reaction SiFBr2(g) + e⁻ → SiBr2⁺(g) + F(g) + 2e⁻ by PBE0-D3(BJ)//ωB97X-D3(BJ) (remark: not checked against measurements) → 0 K thermochemical threshold energy 13.74 eV
reaction Pt(CO)2(OH2)(g) + e⁻ → Pt(CO)(OH2)(g) + CO⁺(g) + 2e⁻ by CCSD(T)//ωB97X-D3(BJ) (remark: not checked against measurements) → 0 K thermochemical threshold energy 14.76 eV
the gas-phase ion-pair formation e⁻ + Cu(acac)(NH3) → Cu(acac)⁻ + NH3⁺ + e⁻, acac: acetylacetonato by PBE0-D3(BJ)//ωB97X-D3(BJ) (remark: not checked against measurements) → 0 K thermochemical threshold energy 10.80 eV
gas-phase electron-impact dissociative ionization BiH2 + e⁻ → H⁺ + BiH + 2e⁻ by PBE0-D3(BJ)//ωB97X-D3(BJ) (remark: not checked against measurements) → 0 K thermochemical threshold energy 15.74 eV
gas-phase dissociative electron attachment e⁻ + InCpCl2 → InCpCl + Cl⁻ by r2SCAN-D4//ωB97X-D3(BJ) (remark: not checked against measurements) → 0 K thermochemical threshold energy 0.02 eV
the gas-phase dissociative ionization e⁻ + IrOCl3 → IrCl3⁺ + O + 2 e⁻ by CCSD(T)//ωB97X-D3(BJ) (remark: not checked against measurements; some of this molecule's thresholds have a large triples correction; a ground state's spin is unsure) → 0 K thermochemical threshold energy 13.39 eV
the gas-phase ion-pair formation e⁻ + SbH2F → SbH2⁺ + F⁻ + e⁻ by B2GP-PLYP-D3(BJ)//ωB97X-D3(BJ) (remark: not checked against measurements) → 0 K thermochemical threshold energy 9.55 eV
gas-phase dissociative electron attachment e⁻ + GaMe(dmae) → Ga(dmae) + CH3⁻, dmae: 2-dimethylaminoethoxo by ωB97M-V//ωB97X-D3(BJ) (remark: not checked against measurements) → 0 K thermochemical threshold energy 0.99 eV
gas-phase dissociative ionization e⁻ + BCl2(Me-amd) → BCl2⁺ + Me-amd + 2 e⁻, Me-amd: N,N'-dimethylacetamidinato by ωB97M-V//ωB97X-D3(BJ) (remark: not checked against measurements) → 0 K thermochemical threshold energy 12.61 eV
the gas-phase ion-pair formation e⁻ + HfH2F2 → HfH2F⁺ + F⁻ + e⁻ by B2GP-PLYP-D3(BJ)//ωB97X-D3(BJ) (remark: not checked against measurements) → 0 K thermochemical threshold energy 11.35 eV
gas-phase electron-impact dissociative ionization SiHF2Br + e⁻ → H⁺ + SiF2Br + 2e⁻ by PBE0-D3(BJ)//ωB97X-D3(BJ) (remark: not checked against measurements) → 0 K thermochemical threshold energy 17.48 eV
the gas-phase dissociative electron attachment e⁻ + ZnCl(NMe2) → ZnCl⁻ + NMe2 by B2GP-PLYP-D3(BJ)//ωB97X-D3(BJ) (remark: not checked against measurements) → 0 K thermochemical threshold energy 0.75 eV
gas-phase dissociative ionization e⁻ + ZrCpMe3 → ZrMe3⁺ + Cp + 2 e⁻ by PBE0-D3(BJ)//ωB97X-D3(BJ) (remark: not checked against measurements) → 0 K thermochemical threshold energy 10.60 eV
the gas-phase dissociative ionization e⁻ + In(vinyl) → In⁺ + C2H3 + 2 e⁻ by PBE0-D3(BJ)//ωB97X-D3(BJ) (remark: not checked against measurements) → 0 K thermochemical threshold energy 8.31 eV
the gas-phase dissociative electron attachment e⁻ + VO → V⁻ + O by PBE0-D3(BJ)//ωB97X-D3(BJ) (remark: not checked against measurements) → 0 K thermochemical threshold energy 5.80 eV
reaction Si2HCl5(g) + e⁻ → Si(SiCl3)Cl2⁺(g) + H(g) + 2e⁻, parent molecule: pentachlorodisilane by B2GP-PLYP-D3(BJ)//ωB97X-D3(BJ) (remark: not checked against measurements) → 0 K thermochemical threshold energy 11.16 eV
electron-induced dipolar dissociation of gaseous CuF(OH) into CuF⁺ and OH⁻ by CCSD(T)//ωB97X-D3(BJ) (remark: not checked against measurements) → 0 K thermochemical threshold energy 11.56 eV
production of OH⁻ plus SnCl2 by dissociative attachment of a free electron to vapor-phase SnCl2(OH) by r2SCAN-D4//ωB97X-D3(BJ) (remark: not checked against measurements) → 0 K thermochemical threshold energy 0.33 eV
gas-phase ion-pair formation e⁻ + Zn(NHMe)2 → Zn(NHMe)⁻ + NHMe⁺ (rearranged) + e⁻ by CCSD(T)//ωB97X-D3(BJ) (remark: not checked against measurements) → 0 K thermochemical threshold energy 8.12 eV
the gas-phase dissociative electron attachment e⁻ + InMe2(nPr) → InMe(nPr) + CH3⁻ by CCSD(T)//ωB97X-D3(BJ) (remark: not checked against measurements) → 0 K thermochemical threshold energy 2.66 eV
gas-phase dissociative ionization e⁻ + Ru(allyl)I(CO) → RuI(CO)⁺ + allyl + 2 e⁻ by r2SCAN-D4//ωB97X-D3(BJ) (remark: not checked against measurements) → 0 K thermochemical threshold energy 11.36 eV
gas-phase dissociative electron attachment e⁻ + Mo(SiMe3)F5 → MoF5⁻ + SiMe3 by ωB97M-V//ωB97X-D3(BJ) (remark: not checked against measurements; the neutral has a lower form) → 0 K thermochemical threshold energy -1.77 eV
polar dissociation of an isolated HfBr3 molecule to HfBr2⁺ and Br⁻ by electron impact by r2SCAN-D4//ωB97X-D3(BJ) (remark: not checked against measurements) → 0 K thermochemical threshold energy 8.65 eV
the gas-phase dissociative ionization e⁻ + GeH3(tBu) → GeH3⁺ + tBu + 2 e⁻ by PBE0-D3(BJ)//ωB97X-D3(BJ) (remark: not checked against measurements) → 0 K thermochemical threshold energy 10.80 eV